Simulation summary

Formula  Space group  Case  lab value  Functional  Remark  Work function Φ [eV]
Ag (metallic silver)  -  (001) slab, ca. 10 Å thick, outermost silver exchanged for iron  -  PBEsol  -  4.2
HfTaS2Te2  P2/m  2D sheet, 1L  -  PBE+D3(BJ)  -  4.6
Li2Sn5  P4/mbm  (100) surface, 15.3 Å film  -  PBE  -  3.6
MgPb  -  (100) slab, thickness ≈ 11 Å, indices referred to the ordered cell  -  LDA  -  4.0
Ba2IrO4  I4/mmm  (001) surface, 6.5 Å slab  -  LDA  -  2.4
Si6C3SnGe2  Cm  (010) surface, 5.4 Å slab  -  r2SCAN+SOC  -  5.3
TaNb2Al9  Immm  (001) surface, 17.2 Å slab  -  LDA  -  4.5
HfTiS4  Pc  (010) surface, 6.0 Å film  -  PBEsol  -  5.5
TiAl3-type VPd3  -  (100) surface, 7.6 Å slab  -  WC  doubtful  4.6
K4ZnCSe  R3m  (11-20) surface, 11.1 Å film  -  PBE  doubtful  2.3
Mn2As (dimanganese arsenide)  P4/nmm  (100) surface, 8.9 Å slab  -  WC  -  3.8
epsilon-dititanium nitride  P42/mnm  (100) surface, 7.4 Å slab  -  WC  -  2.5
η-AuSn4  Ccce  (001) surface, 6.4 Å slab  -  PBE  -  4.1
W5Mo  Cmmm  (010) surface, 6.8 Å slab  -  rSCAN  -  5.0
NaMnP  P4/nmm  (100) surface, 3.8 Å slab  -  PBE  -  2.9
Ta2Te  P4/nmm  2D sheet, 1L  -  LDA  -  4.1
HfNbN2  P-6m2  (11-20) surface, 7.6 Å slab  -  PBE  -  4.0
L10 iron palladium  -  (110) surface, 7.7 Å slab  -  AM05  -  4.3
TaSi2 (tantalum disilicide)  -  (0001) slab, ca. 9 Å thick, outermost silicon exchanged for aluminum  -  LDA  -  4.1
Heusler LiIrGa2  -  (110) surface, 4.3 Å slab  -  LDA  -  3.9
MoWN2  P-6m2  (11-20) surface, 5.7 Å slab  -  r2SCAN  -  4.5
D019 Fe3Ga  P63/mmc  (0001) surface, 4.1 Å film  -  PBEsol  -  4.9
B2 CoAl  Pm-3m  (110) surface, 14.1 Å film  -  PBE  -  4.9
PdTeSe  P3m1  (11-20) surface, 7.8 Å slab  -  r2SCAN  -  4.7
TaGeSi  P3212  (0001) surface, 13.3 Å slab  -  PBEsol  -  4.4
arsenopyrite (iron arsenide sulfide)  -  (010) surface, 8.4 Å slab  -  PBE  doubtful  4.7
δ′-niobium(III) nitride  P63/mmc  (10-10) surface, 7.8 Å slab  NbN (phase not stated): work function = 3.92 eV  PBE  -  3.6
Nb2CN  R-3m  (10-10) surface, 5.4 Å film  -  PBEsol  -  4.3
TiSi (titanium monosilicide)  -  (100) slab, slab thickness of about 7 Å  -  r2SCAN+rVV10  -  4.0
TiTaSi4  F222  (110) surface, 6.2 Å film  -  r2SCAN  -  4.2
BiSb3SeTe5  -  P substituting for Te (site 1 of 5) in a sheet, P doping level: 10%  -  PBEsol  doubtful  5.1
C14 ScMn2  P63/mmc  (10-10) surface, 12.6 Å slab  -  RPBE  doubtful  2.6